DFT results

| formula | method | remark | heat of reaction at 298 K (ΔH, negative if exothermic) [kJ/mol] |
|---|---|---|---|
| gas-phase reaction Zr(vinyl)4 → ZrH(vinyl)3 + C2H2 | ωB97M(2)//PBE0-D3(BJ) | not checked against measurements | 165.6 |